Calculated properties

gas-phase electron-impact dissociative ionization e + SF3Cl → SF3⁺ + Cl + 2e | PBE0-D3(BJ)//ωB97X-D3(BJ) (remark: not checked against measurements) | 0 K thermochemical threshold energy: 10.79 eV
the gas-phase dissociative electron attachment e⁻ + Ru(CO)4(thf) → Ru(CO)4⁻ + THF, thf: tetrahydrofuran | r²SCAN-D4//ωB97X-D3(BJ) (remark: not checked against measurements) | 0 K thermochemical threshold energy: -1.42 eV